Calculated properties

Task: estimate the PBEsol on r²SCAN+rVV10 geometries result for a (001) superlattice of anatase TiO2 and SiO2 (2 and 1 cation planes in turn, stress-free, space group C2/c, the ideal anatase cell's axes a ≤ b) (remark: not checked against measurements).
Answer: average Born effective charge of Ti along the a axis 5.71 e, mean Born effective charge Z*bb of Ti 5.71 e, average Born effective charge of Ti along the c axis 4.60 e, average Born effective charge of Si along the a axis 3.90 e, mean Born effective charge Z*bb of Si 3.90 e and average Born effective charge of Si along the c axis 4.26 e

Task: estimate the PBEsol on r²SCAN+rVV10 geometries result for a superlattice of alternating rutile TiO2 and HfO2 layers in the (101) orientation (1 then 3 cation planes per repeat, zero-stress cell, Pc (No. 7), axes as in ideal rutile) (remark: not checked against measurements).
Answer: average Born effective charge of Ti along the a axis 5.26 e, mean Born effective charge Z*bb of Ti 5.75 e, average Born effective charge of Ti along the c axis 5.79 e, average Born effective charge of Hf along the a axis 5.41 e, mean Born effective charge Z*bb of Hf 5.40 e and average Born effective charge of Hf along the c axis 6.62 e

Task: estimate the PBEsol on r²SCAN+rVV10 geometries result for a (101) superlattice of rutile TiO2 and GeO2 (2 and 2 cation planes in turn, stress-free, space group P21/c, the ideal rutile cell's axes) (remark: not checked against measurements).
Answer: average Born effective charge of Ti along the a axis 5.43 e, mean Born effective charge Z*bb of Ti 5.86 e, average Born effective charge of Ti along the c axis 5.97 e, average Born effective charge of Ge along the a axis 4.43 e, mean Born effective charge Z*bb of Ge 4.32 e and average Born effective charge of Ge along the c axis 5.32 e